Simulation summary

| formula | symmetry | case | expt. | theory | remark | specific surface energy [J/m²] |
|---|---|---|---|---|---|---|
| K3GaP2 | C2/c | (110) surface, 21.8 Å film | - | optB88-vdW | doubtful: it includes the strain energy of another functional's geometry | 0.3 |
| rock salt MgS | - | (110)-oriented surface, 9.2 Å thick film | - | PET-OMAD-S (machine-learned potential) | - | 1.0 |
| ZrHfO4 | I41/a | (110)-oriented surface, 3.6 Å thick film | - | DFT (PBE) | - | 0.8 |
| alpha-KHF2 | - | (100)-oriented surface, 13.7 Å thick film | - | PET-OMAD-S (machine-learned potential) | - | 0.2 |
| Ti4CN | I-4m2 | (100) surface, 6.2 Å film | - | DFT (PBEsol) | - | 2.1 |
| PdPtS2 | P2/m | (100) surface, 21.4 Å film | - | DFT (PBEsol) | doubtful: it includes the strain energy of another functional's geometry | 0.7 |
| HfSnO4 | Cmmm | (100)-oriented surface, 13.5 Å thick film | - | MACE-MPA-0 (machine-learned potential) | - | 0.9 |
| La2Ni2In | P4/mbm | (100) surface, 11.3 Å film | - | DFT (PBEsol) | - | 1.2 |
| hcp Cu | P63/mmc | (0001) surface, 19.1 Å film | Cu (Fm-3m): mean surface energy 1.67 J/m² | EAM (force field) | - | 1.8 |
| half-Heusler PtYSb | - | (110)-oriented surface, 13.9 Å thick film | - | PET-OMAD-S (machine-learned potential) | - | 1.3 |
| MoP | P-6m2 | (11-20) surface, 9.7 Å film | - | DFT (LDA) | doubtful: it includes the strain energy of another functional's geometry | 2.9 |
| Al3Sb2As | P3m1 | (11-20)-oriented surface, 6.4 Å thick film | - | DFT (PBE) | - | 0.6 |
| ZrNbN2 | P-6m2 | (11-20) surface, 6.1 Å film | - | DFT (r2SCAN) | - | 2.4 |
| chalcopyrite CuAlS2 | I-42d | (110) surface, 7.5 Å film | - | DFT (PBEsol) | doubtful: it includes the strain energy of another functional's geometry | 0.6 |
| CaGeSi | R3m | (11-20) surface, 9.8 Å film | - | PET-OMat-S (machine-learned potential) | - | 0.9 |
| NaTl-type ZnLi | - | (111)-oriented surface, 3.6 Å thick film | - | DFT (PBE) | - | 0.6 |